Cs2SI3ClBr2 [Fmm2, orthorhombic] was studied in DFT-LDA (remark: doubtful: it includes the strain energy of another functional's geometry), where its excess enthalpy over a mechanical mixture of I4/mmm Cs2SCl4Br2 and I4/mmm Cs2SI4Br2 equals 13.79 meV/atom.
Cs2SI2Cl2Br2 [Fmmm, orthorhombic] was studied in DFT (PBEsol) (remark: doubtful: the cell and its end members may not have kept one structure), where its excess enthalpy over a mechanical mixture of I4/mmm Cs2SCl4Br2 and I4/mmm Cs2SI4Br2 equals -22.69 meV/atom.